First-principles data

AgCu2SnTe4 [No. 121] / r2SCAN+rVV10 / mean Bader charge (Ag) 0.10 e / mean Bader charge (Cu) 0.22 e / mean Bader charge (Sn) 0.75 e / mean Bader charge (Te) -0.32 e
Ba5Ga5Ge [No. 187] / r2SCAN / mean Bader charge (Ba) 1.09 e / mean Bader charge (Ga) -0.66 e / mean Bader charge (Ge) -2.14 e
Al4Ba2PdSi3 [No. 115] / r2SCAN / mean Bader charge (Ba) 1.17 e / mean Bader charge (Pd) -1.75 e / mean Bader charge (Al) 1.40 e / mean Bader charge (Si) -2.06 e
Br6CsNpTl [No. 163] / r2SCAN+U / mean Bader charge (Cs) 0.88 e / mean Bader charge (Tl) 0.76 e / mean Bader charge (Np) 2.18 e / mean Bader charge (Br) -0.64 e
Cu5IrZn6 [No. 65] / r2SCAN / mean Bader charge (Ir) -0.97 e / mean Bader charge (Cu) -0.10 e / mean Bader charge (Zn) 0.24 e
Ca2CuIr [No. 123] / r2SCAN / mean Bader charge (Ca) 1.29 e / mean Bader charge (Ir) -1.64 e / mean Bader charge (Cu) -0.93 e
Ag2O2Pd [No. 71] / r2SCAN / mean Bader charge (Ag) 0.56 e / mean Bader charge (Pd) 0.81 e / mean Bader charge (O) -0.97 e
fcc hafnium / r2SCAN / mean Bader charge (Hf) 0.03 e
Ta7Nb5 [Cmmm] / r2SCAN / mean Bader charge (Ta) -0.06 e / mean Bader charge (Nb) 0.08 e
C2H5N3S2 [P21] / r2SCAN+rVV10 / mean Bader charge (C) 0.87 e / mean Bader charge (H) 0.48 e / mean Bader charge (N) -1.31 e / mean Bader charge (S) -0.11 e
La3Rh3Ga8 [Immm] / r2SCAN / mean Bader charge (La) 1.45 e / mean Bader charge (Rh) -0.88 e / mean Bader charge (Ga) -0.21 e
Al2Ga3La3 [No. 63] / r2SCAN / mean Bader charge (La) 1.34 e / mean Bader charge (Ga) -1.53 e / mean Bader charge (Al) 0.29 e
Pd5SY [No. 123] / r2SCAN / mean Bader charge (Y) 1.76 e / mean Bader charge (Pd) -0.26 e / mean Bader charge (S) -0.44 e
C8H3Br2NO2 [No. 2] / r2SCAN+rVV10 / mean Bader charge (C) 0.37 e / mean Bader charge (H) 0.27 e / mean Bader charge (O) -1.21 e / mean Bader charge (N) -1.33 e / mean Bader charge (Br) -0.01 e
BaGaGe [No. 194] / r2SCAN / mean Bader charge (Ba) 1.20 e / mean Bader charge (Ga) -0.28 e / mean Bader charge (Ge) -0.91 e
LiO3RaY [No. 63] / r2SCAN / mean Bader charge (Li) 0.87 e / mean Bader charge (Ra) 1.57 e / mean Bader charge (Y) 2.15 e / mean Bader charge (O) -1.53 e